Simulation summary

* BiLiMn (space group P4/nmm): r2SCAN formation energy -0.35 eV/atom
* Sr2CaH6 (space group P-62m): r2SCAN mass that the first step gives off as H2 2.73 %
* In₂NbO₃ (space group P2): r2SCAN formation energy -1.93 eV/atom
* Bi₂Mg₁₀Te₇ (space group Imm2): r2SCAN+rVV10 bulk modulus 37 GPa